Calculated properties

Formula; System; Method; Remark; ⟨d⟩ of the stretching bonds [Å]; Cartesian force constant of the bonded pair projected onto the bond axis [eV/Å²]
α-cristobalite SiO₂(101) surface with 4.9 single silanol groups per nm²; "band of the C-H stretch of CH2 bonded to two C (the higher in wavenumber of 2 such; one mode per cell) at the reacting site after the step Ru(chd)(CO)3 → Ru(chd)(CO)2* + CO (chd = 1,3-cyclohexadiene), 1.6 nm² cell"; r²SCAN+rVV10; the product may have lower forms; 1.094; 29.5